DFT results

a-InZnO (In:Zn = 1:1), In atom (bonded to 6 O; 2.30 Å from the defect) at an O vacancy with one H 4.2 Å away (charge +1; as H on metal; the missing O was bonded to 3 In and 1 Zn; the metals nearest to the vacant site are In at 2.0 Å, In at 2.3 Å, In at 2.5 Å, Zn at 2.6 Å and Zn at 2.6 Å)
functional: HSE06 on r²SCAN geometries
remark: such values missed their lab check, which had only other elements; a learned potential made the glass; the sign means little, as η is near 1
¹¹⁵In nuclear quadrupole coupling constant (C_Q): 159 MHz

amorphous In-Zn oxide (In:Zn = 2:1), In atom (neighbours O at 2.07, 2.07, 2.08, 2.09 and 2.18 Å; nearest metal Zn at 3.22 Å; 2.63 Å from the defect) at interstitial H (charge +1; as a hydroxyl; nearest metals Zn at 2.4 Å, In at 2.6 Å, In at 2.7 Å, In at 2.7 Å and Zn at 3.0 Å)
functional: LAK on r²SCAN geometries
remark: such values missed their lab check, which had only other elements; a learned potential made the glass; includes a lasting rearrangement of the glass
¹¹⁵In nuclear quadrupole coupling constant (C_Q): 170 MHz
electric-field-gradient (EFG) asymmetry η: 0.63

a-InGaZnO (In:Ga:Zn = 2:1:2), In atom (bonded to 6 O; 3.73 Å from the defect) at an O vacancy holding one H (charge -1; as H on metal; the missing O was bonded to 1 Ga and 3 Zn; nearest metals Zn at 1.7 Å, Ga at 2.1 Å, Zn at 2.5 Å, Zn at 2.8 Å and In at 2.8 Å)
functional: LAK on r²SCAN geometries
remark: such values missed their lab check, which had only other elements; a learned potential made the glass; it may ionize in a larger cell; metals trap two of the electrons, and in HSE06 such forms are almost never as stable as charge +1
¹¹⁵In nuclear quadrupole coupling constant (C_Q): 200 MHz

a-InGaO (In:Ga = 3:1), In atom (neighbours O at 2.07, 2.19, 2.21, 2.24 and 2.31 Å; H at 1.80 Å; nearest metal Ga at 3.07 Å; 1.8 Å from the defect) at interstitial H (charge -1; as H on metal; nearest metals In at 1.8 Å, In at 1.9 Å, In at 2.9 Å, In at 3.2 Å and In at 3.3 Å)
functional: HSE06 on r²SCAN geometries
remark: such values missed their lab check, which had only other elements; a learned potential made the glass; usually not the lowest form at this charge
¹¹⁵In nuclear quadrupole coupling constant (C_Q): 177 MHz
electric-field-gradient (EFG) asymmetry η: 0.44